formula & system & functional & remark & threshold recoil energy [eV] & ratio of the threshold recoil energy to the frozen-atom removal energy \\
\hline
initially clean Al(110) with 17.8 F atoms added per nm² & recoil ejection of F from the surface, T = 0 K, cell area A = 0.90 nm², outward recoil ⊥ surface, outermost F bound to 2 substrate Al atoms & r2SCAN molecular dynamics & this method missed its lab check on differences between elements' cohesive energies; the fragment may still share charge with the slab where its flight was stopped & 9.80 & 1.23 \\